orthorhombic CaO3Ti, Ca 2p core level, reference: calcium, in space group 225 / r2SCAN / binding energy from the valence band top 343.72 eV / binding energy shift -2.48 eV / initial state part of the shift -4.80 eV / screening part of the shift 2.32 eV